Computed values

InGa3PSb3 (P3m1), +2% uniaxial strain along [0001] | GAM (remark: without LO-TO splitting) | highest-frequency Γ mode without LO–TO splitting 303 cm^-1
K2HgSnSe4 (I-42m), -3% biaxial strain in the (001) plane | HSE06 hybrid DFT | strain along the (001) plane normal 0.726 %
CuInMgPt (F-43m) | HSE06 hybrid DFT | volume 16.4 Å³ per atom
GaHf2Sb3 (P-4m2), external pressure of 3 GPa | vdW-DF3-opt1 | volume 21.2 Å³ per atom